First-principles data

## a-Al₂O₃ on a-InGaZn₄O₇, model's 25 Al atoms bonded to four O in the amorphous Al2O3 in a stack
PBEsol on HSE06 geometries results
remark: atoms' shifts narrowly missed their lab check; one small model of the interface; the frozen core made Al's shifts 12% off in test molecules
mean initial-state Al 2p BE shift vs. the mean line inside the a-Al₂O₃: 0.00 eV
lower end of the range of initial-state Al 2p binding energy shifts from the average line inside the amorphous Al₂O₃: -0.92 eV
maximum initial-state Al 2p XPS chemical shift, measured from the mean peak position inside the amorphous Al₂O₃: 0.90 eV

## amorphous In-Ga-Zn oxide (In:Ga:Zn = 3:2:1), Ga atom (bonded to 4 O at 1.80 to 1.91 Å), defect-free, quenched sample 2
HSE06 on r2SCAN geometries results
remark: such values missed their lab check; a learned potential made the glass
NQCC C_Q for Ga-71: -21.8 MHz

## SiO₂ with an amorphous structure, one CO2 molecule
PBE0-D3(BJ) on r2SCAN+rVV10 geometries results
remark: not checked against measurements; a learned potential made the glass
solution energy at the most stable site (relative to the free gas, negative if bound, median of 5 cells): -0.42 eV

## lithium- and phosphorus-codoped wurtzite GaN, with 4.17% and 4.17% of cation sites occupied, respectively, fully relaxed, single Ga₄₄Li₂P₂N₄₈ SQS
GGA-PBEsol results
remark: not checked against measurements
electromechanical coupling coefficient k_t²: 1.4 %

## AlAs (space group F-43m), Frank partial of interstitial type, Burgers vector 1/3⟨111⟩, line along ⟨110⟩, fault plane (111), lowest core structure found, dipole array with cores 19 Å apart
r²SCAN results
remark: not checked against measurements
(ΔV/V_bulk)_min of the atomic Voronoi cells at the Al core: -10.0 %
maximum change in atomic Voronoi volume relative to bulk at the Al core: 11.2 %

## Si(100)-(2×1) slab fully F-capped at the dimers, one F per dimer atom, etch step (*Si)2(*SiF)GeF + HF(g) → (*Si)(*SiF)GeF2 + *SiH (HF breaking the Ge-Si back bond; Ge in place of the reacting Si atom), surface unit cell of 1.18 nm²
ωB97M-V//r2SCAN+rVV10 with a CCSD(T) cluster correction results
remark: r2SCAN+rVV10 missed its lab check on barriers
barrier height measured from the adsorbed state: 2.20 eV
TS energy relative to separated reactants: 1.70 eV
activation energy of the reverse reaction: 1.52 eV

## amorphous In-Ga-Zn oxide (In:Ga:Zn = 5:1:6), 30 In atoms, defect-free, quenched sample 2
r²SCAN results
remark: such values missed their lab check, which had only other elements; a learned potential made the glass
average absolute nuclear quadrupole coupling constant C_Q of ¹¹⁵In across all sites: 186 MHz
mean absolute ¹¹⁵In quadrupolar coupling constant C_Q over the 14 sites coordinated by 5 O atoms: 214 MHz
mean absolute ¹¹⁵In quadrupolar coupling constant C_Q over the 13 sites coordinated by 6 O atoms: 158 MHz

## TiN(111) ending in a complete oxygen layer at the would-be nitrogen sites, with every third O atom bonded to H, reaction O-H* + SiMe2(NMe2)2 → O-SiMe2(NMe2)* + HNMe2 (SiMe2(NMe2)2 = bis(dimethylamino)dimethylsilane), in-plane cell area 0.93 nm², pressure of the gas 10 Pa
transition-state theory on r2SCAN+rVV10 results
remark: this method missed its lab check on sticking probabilities; from a constrained structure, not a true saddle; with estimated vibrations
Arrhenius activation energy E_a with the adsorbed state as initial state, T = 250 °C: 1.55 eV
log10(A / s⁻¹) for the reaction from the adsorbed state at 250 °C: 13.2
lg(k/s⁻¹) for the reaction starting from the adsorbed state, 250 °C: -1.8
log10 of the reaction probability at 250 °C: -9.7

## the Σ3 (55-1)/(117)[1-10] asymmetric tilt grain boundary in rock-salt TaC
PBEsol with spin–orbit coupling + Landauer transport results
remark: the same calculation in r2SCAN missed its lab check on pure metals' clean boundaries; a lower structure may exist
resistance-area product: 1.71 fΩ m²
average probability that an electron coming from the (551̄) grain is reflected: 65.5 %
average probability that an electron coming from the (117) grain is reflected: 62.0 %
areal Landauer conductance: 0.3735 ×10¹⁵ S/m²

## Te-alloyed polar Pca2₁ Hf₀.₅Zr₀.₅O₂ with Te on 3.12% of cation sites, fully relaxed, single Zr₁₆Hf₁₅TeO₆₄ SQS
r2SCAN+rVV10 results
remark: not checked against measurements
average high-frequency dielectric constant ε_∞: 4.98

## Si-terminated bare CoSi₂(111) surface (outermost trilayer Si-Co-Si), surface Co atom (bonded to 7 Si, and to S of the adsorbate; 0.5 Å below the adsorbate-free surface's top heavy atom) beside reacted H2S (split into SH (on Co and Si) and H (on Co)), surface concentration Γ = 0.91 nm⁻²
r2SCAN on r2SCAN+rVV10 geometries results
remark: other products may be lower
ground-state Bader charge of Co: -0.78 e
atoms-in-molecules (AIM) charge on Co with the core vacancy present and its charge counted: -0.55 e

## intermediate that forms as HF cleaves the Si–O bond of an aqueous Si(OSiH₃)F₂-OSiH₃ cluster representing SiO₂, no further explicit waters, etchant at 1 mol/L, associative path; at this point: adduct
ωB97M-V/SMD//B3LYP-D4 results
Si–O(leaving group) Wiberg bond index: 0.34
IAO atomic charge at the Si centre: 2.05 e
IAO atomic charge on the departing O atom: -0.81 e

## aqueous reaction H7FO12Si8 (SMILES F[Si]12O[SiH]3O[SiH]4O[SiH]5O[SiH](O3)O[SiH](O[SiH](O5)O[SiH](O4)O1)O2) + H2O → H9FO13Si8 (SMILES O[SiH]1O[SiH]2O[SiH]3O[SiH](O1)O[SiH]1O[SiH](O3)O[SiH](O2)O[Si](O)(F)O1), 1 M undissociated species in pure water, implicit solvent only
r2SCAN-D4/SMD//B3LYP-D4 results
remark: checked against only a few measurements
G(products) − G(reactants) at 25 °C: 14.4 kJ mol⁻¹

## ligand substitution in aqueous medium according to [Cu(H₂O)₄]⁺ + C₅H₇O₂⁻ → [Cu(C₅H₇O₂)(H₂O)] + 3 H₂O, ligand, in any protonation state: acetylacetonate
ωB97M-V/SMD//B3LYP-D4 with no outer waters results
remark: this method missed its lab check; the method's mean absolute error on like measurements is 8.1 log units
common logarithm of the equilibrium binding constant at 25 °C: 11.0
Δ_rG° at 25 °C: -62.9 kJ mol⁻¹

## Al₃Ni₂ (space group P3̄m1, trigonal), single Al self-diffusion hop by the vacancy mechanism, Al(2d) → equivalent Al(2d), d = 2.73 Å, jump vector (0.33, 0.67, -0.3) in units of a, b, c
LAK + a wind-force scattering model results
remark: the same calculation in r2SCAN missed its lab check; its sign is often wrong in transition metals
electromigration wind-force coefficient K, Z*_wind × ρ, with j parallel to the jump vector (negative = force in the direction of electron flow): -150 μΩ-cm

## M-phase (P21/c) HfO₂ (1̄01) film with 8 layers of metal ions and vacuum on both sides, adsorbate: O as peroxide, atoms added per face per cell: 3, cell area: 35 Å²
r2SCAN+rVV10 results
remark: not checked against measurements
CN_eff (cation layer 1 from the surface, two-face average): 7.2
CN_eff (cation layer 2 from the surface, two-face average): 7.2
CN_eff (cation layer 3 from the surface, two-face average): 6.8
CN_eff (cation layer 4 from the surface, two-face average): 6.75

## tetragonal (P42/nmc) HfO2 with Al on 6.25% of the cation sites, Ce on 3.12% of the cation sites and compensating vacancies on 1.56% of the O sites, stress-free, one quasi-random Hf29Al2CeO63 cell
r2SCAN+rVV10 results
remark: this method missed its lab check; the tetragonal cell is distorted, and is tetragonal only on average
E − E_Pca2_1: -0.6 meV per formula unit

## aqueous cleavage of the Ti-N bond of Ti(OH)3-NHTi(OH)3 (a cluster model of the oxidised surface of a nitride of Ti) by HO2⁻ (keeping its O-O bond), pathway with the entering group first bound to the metal, at 1 M etchant with 3 more explicit waters
LC-ωPBE-D3(BJ)/SMD//B3LYP-D4 results
remark: this method missed its lab check; the change with temperature is unreliable; a lower path may exist; the metal has fewer neighbors than in many solids, so may react far more easily than its film; the metal may hold too few waters; ωB97M-V's barriers on metals are below measured ones; forms with a further bridge, which can be much lower, were left out
lg(k/s⁻¹) per bond from Eyring theory at 80 °C and c(etchant) = 1 mol/L: 6.7

## perovskite SrTiO3 with 1 C for Ti in 8 formula units, stress-free, space group P1, pseudocubic axes a ≤ b ≤ c
GGA-PBEsol results
remark: not checked against measurements
length of lattice vector a: 3.899 angstrom
cell parameter along the b axis: 3.900 angstrom
c: 3.911 angstrom
V_f.u.: 59.45 Å³
mean angle subtended at a shared anion by adjacent octahedral cations: 167.1 deg
max. cell-angle deviation from 90°: 0.9 deg

## L12 LuAl₃, cell and coordinates from the r²SCAN meta-GGA
r2SCAN + Boltzmann transport with a constant mean free path results
remark: not checked against measurements
three-axis average of the transverse orbital MR at a field-mean free path product of 100 T nm: 0.74 %
three-axis average of the transverse orbital MR at a field-mean free path product of 1000 T nm: 20 %
orbital contribution to the longitudinal magnetoresistance at Bλ = 100 T nm, averaged over x, y and z: 0.40 %
orbital contribution to the longitudinal magnetoresistance at Bλ = 1000 T nm, averaged over x, y and z: 13 %

## orthorhombic HfO2(100) on amorphous Al2O3, O atom (bonded to 3 Al at 1.77 to 1.78 Å; 3.8 Å into the amorphous Al2O3 from the interface) in a stack
HSE06 ΔSCF results
remark: atoms' shifts narrowly missed their lab check; one small model of the interface; the band offset between the layers probably has the wrong sign
ΔE_B(O 1s) relative to the average in the orthorhombic HfO₂ interior: 1.31 eV

## reaction TaI5(g) + 7/3 [AlI3]2(g) + 7 H2(g) → Al3Ta(s) + 5/3 AlI3(g) + 14 HI(g)
optB88-vdW//rev-vdW-DF2 results
remark: this method missed its lab check, putting depositions too far uphill
electronic energy of reaction: 13.70 eV
free energy change of the reaction at 200 °C, 1 bar of each gas: 9.33 eV
free energy change of the reaction at 300 °C, 1 bar of each gas: 8.53 eV
free energy change of the reaction at 400 °C, 1 bar of each gas: 7.75 eV

## second intermediate in the aqueous cleavage of the Si-H bond of SiH(SiH3)2-H (a cluster model of silicon) by OH⁻, 2 further explicit waters, etchant at 1 mol/L, associative path; at this point: with the bond broken and a new group on the center
B3LYP-D4/C-PCM results
d(Si–H) for the bond to the leaving group: 3.457 angstrom
silicon–oxygen distance in the new bond: 1.652 angstrom
angle of the new bond relative to the bond to the leaving group: 37 deg

## IrCp(CO)2 adsorbed on Ir(211)
detailed balance with unit sticking on optB88-vdW//rev-vdW-DF2 results
remark: the same calculation in rev-vdW-DF2 missed its lab check on binding energies; a pose with a barely broken bond is lower; some starts fell apart, so it may be short-lived
log10 of the desorption rate constant in s⁻¹ at 200 °C: -31.1
log10 of the desorption rate constant in s⁻¹ at 300 °C: -22.4
log10 of the desorption rate constant in s⁻¹ at 400 °C: -16.3